bare Co(0001), ordered monolayer of the thiol C18H38S (R-SH → RS* + ½ H2, R = octadecyl), 4.76 molecules per nm², 1 per cell by optB88-vdW on rev-vdW-DF2 geometries (remark: not checked against measurements; noisy by about 0.05 eV) => substrate workfunction (WF) before SAM deposition 5.24 eV
reaction Rh(C2H4)(Cp)* → Rh(C2H4)* + (Cp)* on Rh(100) by harmonic transition-state theory on rev-vdW-DF2 (remark: this method missed its lab check on barriers; a bond is so stretched that an adsorbate may be little more than its pieces; a pose with a barely broken bond is lower; the barrier may be far too high, as the path may not begin at the reactant's lowest pose) => base-10 logarithm of the forward reaction rate constant in s⁻¹ at 200 °C 4.8, base-10 logarithm of the forward reaction rate constant in s⁻¹ at 300 °C 6.4, base-10 logarithm of the forward reaction rate constant in s⁻¹ at 400 °C 7.4
InP (indium phosphide), Mn substituting for In, charge -1, spin 5/2, about Td symmetry, nucleus: In with 4 P at 2.55 to 2.56 Å, 8.35 Å from the atom with the most spin, mean of 12 alike by r2SCAN on HSE06 geometries (remark: the isotropic part lacks core polarization; in a test radical the isotropic part was over 25% off the all-electron value) => ¹¹⁵In isotropic hyperfine constant 2.40 MHz, anisotropic ¹¹⁵In hyperfine interaction constant b (A∥ = a + 2b) 0.11 MHz
a single Pd adatom on Ru(0001), with a full layer of H in fcc hollows by transition-state theory on rev-vdW-DF2 with r2SCAN+rVV10's prefactor (remark: the same calculation in r2SCAN+rVV10 missed its lab check on barriers) => site-to-site jump frequency per path along the easiest direction at 25 °C 6.3e+06 s⁻¹, site-to-site jump frequency per path along the easiest direction at 100 °C 7.6e+07 s⁻¹, site-to-site jump frequency per path along the easiest direction at 250 °C 1.3e+09 s⁻¹, site-to-site jump frequency per path along the easiest direction at 400 °C 6.4e+09 s⁻¹
a C dangling bond (backed by three Si) with added Br near the interface of SiO2 on the polar faces of 4H-SiC, 0.9 Å into the 4H-SiC from interface 2, the C face, (000-1), of 4H-SiC against SiO2 by HISS (remark: one site in one model; shallow levels aren't counted; a lower structure may be missing; its depth differs with its charge) => equilibrium charge state for E_F = E_VBM of 4H-SiC 1 e, q(E_F = E_C), 4H-SiC 0.00 e
hydroxylated bixbyite In2O3(111) surface with 3.4 bridging OH groups per nm², C atom (in C9H21O3Ti; bonded to 3 H and C; one of 6 alike) of the adsorbed product of the step O-H* + Ti(OiPr)4 → O-Ti(OiPr)3* + iPrOH, coverage 0.56 per nm² by PBEsol ΔSCF on r2SCAN+rVV10 geometries (remark: not checked against measurements; the product may have lower forms) => core-level C 1s binding-energy shift (relative to C bonded to 3 H and C in gaseous Ti(OiPr)4) -0.82 eV
amorphous GaZnO_x (Ga/Zn = 2/1), O atom (bonded to 1 Ga and 2 Zn; 2.82 Å from the defect) at an O vacancy (charge +2; the missing O was bonded to 2 Ga and 1 Zn; nearest metals Ga at 1.8 Å, Zn at 2.3 Å, Ga at 2.4 Å, Ga at 3.1 Å and Ga at 3.1 Å) by r2SCAN meta-GGA (remark: not checked against measurements; a learned potential made the glass; without the cell's charged background, about 0.2 eV higher per unit of positive charge; with the core hole its sign may differ) => initial-state O 1s core-level binding energy shift relative to the O average in the defect-free film -1.05 eV, O 1s binding energy shift in the initial-state approximation, relative to the same atom without the defect 0.32 eV
missing oxygen atom in amorphous In-Zn oxide with an In-to-Zn atomic ratio of 1:1, Fermi level at the conduction band minimum, against ½O2 by HISS (remark: a learned potential made the glass; not checked against measurements) => σ_Ef at the most stable site, over samples, q = +2 0.31 eV
monoclinic zirconia, Pd substituting for Zr, charge -1, spin 1/2, about C1 symmetry, nucleus: Zr with 7 O at 2.00 to 2.32 Å, 3.94 Å from the atom with the most spin by r2SCAN on HSE06 geometries (remark: hardly checked against measurements for such a metal; the isotropic part is numerically unsure by about 3 MHz; the isotropic part lacks core polarization; in a test radical the isotropic part was over 25% off the all-electron value) => ⁹¹Zr isotropic hyperfine coupling constant -4.71 MHz
gaseous PCl2Br, name: bromodichlorophosphine by binary-encounter-Bethe (BEB) theory on Hartree-Fock orbitals with an ωB97M-V threshold (remark: this method missed its lab check) => peak electron-impact TICS 12.8 Å²
product complex for the gas-phase ligand-exchange reaction VOCl3 + Al(C2H5)3 → VO(C2H5)Cl2 + Al(C2H5)2Cl, singlet by r2SCAN-D4//ωB97X-D3(BJ) (remark: not checked against measurements) => enthalpy at 298 K with respect to the infinitely separated reactants -143.5 kJ mol⁻¹
rutile tin dioxide, Fe substituting for Sn, in its lowest form at each charge by HSE06 hybrid DFT (remark: not checked against measurements) => E(1+/0) - E_VBM 0.61 eV, pressure coefficient of the (+1/0) charge transition level with respect to the valence band edge 28 meV/GPa, pressure coefficient of the energy separation from the (+1/0) level up to the CBM 27 meV/GPa